Calculated properties

amorphous Si3N4 with 4.3 NH2 and 4.3 NH per nm², reaction N-H* + MoCp2H2 → N-MoH(C5H5)2* + H2 (MoCp2H2 = bis(cyclopentadienyl)dihydridomolybdenum) at a full inhibitor layer of acetic acid (bound by AcOH + NH2* → C2H3O2* + NH3; 4.3 per nm²), 1.16 nm² cell, gas at 10 Pa / transition-state theory on optB88-vdW//r2SCAN+rVV10 (remark: not checked against measurements; a spectator ligand has slipped on or left its metal; an unconfirmed saddle; its edge-sharing tetrahedra may be unusually reactive; one patch of a glass that a learned potential made; the slab has a lower form; with estimated vibrations) / Arrhenius activation energy referenced to the adsorbed state at 250 °C 3.01 eV / log10 k_fwd (k_fwd in s⁻¹, adsorbed reactant) at 250 °C -17.5 / log10(k_−1/s⁻¹) for the reverse step at 250 °C 0.7 / log10 of the reactive sticking coefficient at 250 °C -25.7